| Compound | Case | Method | Mean bond length from Ag to the ligand's ring N [Å] | Number of hydrogen bonds donated to the outer waters | Number of hydrogen bonds accepted from the outer waters |
|---|---|---|---|---|---|
| aqueous [Ag(CH2N5)2]⁻ ion | linear, singlet, ligand bound by 2 ring N; ligand, in any protonation state: 5-aminotetrazolate | B3LYP-D4/C-PCM with 12 explicit outer waters | 2.093 | 2 | 8 |